Computed values

formula	space group	theory	remark	magnetic moment [μ_B/atom]
Lu2Se	P6_3/mmc	DFT-r2SCAN	-	0.41
TbTiNi	P4/nmm	revTPSS	4f moments left out	0.00
Pa2VS6	P2_1/c	r2SCAN+rVV10	-	0.33
V6Ga2N	P-3m1	DFT-r2SCAN	-	0.00
WC-type VN	P-6m2	DFT-r2SCAN	-	0.00
Y3MnC3	Cmcm	DFT-r2SCAN	-	0.00
Ba2HfTiO6	P4mm	DFT-r2SCAN	-	0.00
CaAl2O4	P21/m	DFT-r2SCAN	-	0.00
Co4Al5Si	C2/m	DFT-r2SCAN	-	0.00
zinc titanium nitride	P3m1	DFT-r2SCAN	-	0.00
TaGe2	P6222	DFT-r2SCAN	-	0.00
CaZn2As2	P-3m1	DFT-r2SCAN	-	0.00
SrAu2Zn3	P6/mmm	DFT-r2SCAN	-	0.00
ordered Ta0.5Nb0.5C	R-3m	DFT-r2SCAN	-	0.00
La6CoPb2	Fm-3m	DFT-r2SCAN	-	0.00
Rb2HfTe3O12	R-3m	DFT-r2SCAN	-	0.00